Simulation summary

We ran r2SCAN ΔSCF on r2SCAN+rVV10 geometries on a Cl atom (in Cl3Zr; bonded to Zr) of reacted ZrCl4 (split into Cl3Zr (on Ga and O) and Cl (on Ga)) on bare β-Ga2O3 (010) surface (0.73 nm⁻² coverage) (remark: not checked against measurements; the surface is metastable, as it has a lower form; other products may be lower) and found that its Cl 2p3/2 core-level shift (CLS) from the line of Cl bound to Zr in gas-phase ZrCl4 is -2.34 eV, its Cl 2p3/2 CLS in the initial-state approximation, relative to Cl bonded to Zr in isolated ZrCl4 molecules is -1.36 eV and its final-state contribution to the Cl 2p3/2 core-level shift relative to Cl bonded to Zr in gas-phase ZrCl4 is -0.98 eV.

When the gas-phase protolysis Ta(CH3)3Cl2 + CH3CH2OH → Ta(CH3CH2O)(CH3)2Cl2 + CH4 is calculated with PW6B95-D3(BJ)//ωB97X-D3(BJ) (remark: the same calculation in ωB97M-V missed its lab check on activation energies), the ΔH‡ (298 K, singlet path, vs. separated reactants) is 26.7 kJ mol⁻¹.

When MoCp2 adsorbed on Si-terminated Mo5Si3(110) is calculated with RPBE//rev-vdW-DF2 (remark: the same calculation in rev-vdW-DF2 missed its lab check), the E_f [reference phases: Mo(s), CH4(g), H2(g)] is 12.75 eV.

We ran BEEF-vdW on rev-vdW-DF2 geometries on an ordered monolayer of the amine C6H7N (R-NH2 → RNH2*, R = phenyl) on pristine (111) facet of Ni (3.21 molecules/nm², 1 per cell) (remark: this kind of calculation missed its lab check; such changes were mostly too negative) and found that its work function difference (coated minus uncoated) is -1.90 eV.